interstitial O atom in the vicinity of the a-Al<sub>2</sub>O<sub>3</sub>/a-SiO<sub>2</sub> interface (a-Al<sub>2</sub>O<sub>3</sub> side, 4.7 Å from interface 1, nearest neighbors 2 Al and 1 O (q = +1), 3 Al (q = -2)) was studied in HISS (remark: one site in one model; the glass itself may hold the carrier; includes a wider rearrangement of the stack; its depth differs with its charge; the same calculation in HSE06 missed its lab check), where its transition level above valence band of amorphous Al2O3 (+1/0) equals 0.43 eV.